| crystal | symmetry | method | result |
|---|---|---|---|
| CaPu2B10O19 | C2 | r2SCAN | sizes of spin moments (with spin-orbit coupling, Pu) 4.17 μB; net spin moment (with spin-orbit coupling) 9.69 μB per formula unit |
| MgRu2Ga2 | P4/mbm | r2SCAN | plasma frequency 2.44 eV; rms Fermi velocity 3.00 ×10⁵ m/s; resistivity times mean free path 26.5 ×10⁻¹⁶ Ω m²; lowest plasma frequency 2.36 eV; highest plasma frequency 2.60 eV; resistivity times mean free path along best axis 23.5 ×10⁻¹⁶ Ω m² |
| RbPbBiO3 | P21/m | HSE06 | calculated band gap 2.4 eV |
| inverse trirutile Mn2TeO6 | P4_2/mnm | r2SCAN+U | nearest neighbours (Te–O) 1.92 Å; nearest neighbours (Mn–O) 1.95 Å |
| Li4CrNbW2O12 | P1 | r2SCAN+U | sizes of spin moments (with spin-orbit coupling, Cr) 2.39 μB |
| CsMn2PdBr8 | P-1 | r2SCAN+U+rVV10 | mean electron effective mass 2.10 m_e |
| Rb3OCl | Pnma | r2SCAN+rVV10 | electron density of states mass 0.39 m_e; effective density of conduction states at 300 K 6.1e+18 per cm³; distance to the next conduction band 0.69 eV; hole mass 10 m_e; hole density of states mass 15 m_e; effective density of valence states at 300 K 1.5e+21 per cm³ |
| La2In3Ga | Pmm2 | r2SCAN | volume 28 Å³/atom |